{"formula": "wurtzite ZnO", "sg": "P63mc", "case": "Cu on Zn's site next to a vacancy of Zn, charge -2, spin 1/2, about Cs symmetry, nucleus: Zn with 4 O at 1.88 to 2.01 Å, 3.16 Å from the atom with the most spin, mean of 2 alike", "xc": "r2SCAN on HSE06 geometries", "C_Q(⁶⁷Zn) [MHz]": -15.7, "site spin magnetisation (Voronoi-cell integration) [electrons]": 0.004}